DFT results

At the GW (G₀W₀@PBE) level, ZrSnS3Se (P3m1) (+1.5% biaxial strain in the (0001) plane) shows a theoretical E_g of 1.3 eV. At the r2SCAN level, AgAs₃ (No. 221) (remark: doubtful) shows an average v_F of 7.098 10⁵ m/s. According to PBE+SOC, iridium oxide (No. 205) (+2% biaxial strain in the (111) plane) (remark: doubtful) has a N(E) within ~0.4 eV of E_F of 0.596 states/eV per atom. According to r2SCAN, Ca₄SeTe₃ (No. 115) (remark: doubtful) has a conduction-band effective mass of 0.32 mₑ. According to PET-OMAD-S+D3(BJ) (machine-learned potential), CdI2-type MgI2 (P-3m1) (+1.6% biaxial strain in the (0001) plane) has a min. optical phonon freq. at Γ (imag. as negative) of 67.29 cm⁻¹. According to PET-OMAD-S (machine-learned potential), Pb₃Ag₃AsP₂ (No. 174) has a min. optical phonon freq. at Γ (imag. as negative) of 49.79 cm⁻¹. At the GFN1-xTB (tight binding) level, TiMo₃Se₈ (No. 187) (remark: doubtful: it relaxed to a cell whose proportions differ from the given one's by over 8%) shows a volume of 20 Å³/atom. At the HSE03 level, BiSb₃SeTe₅ (No. 8) shows a theoretical E_g of 0.3 eV.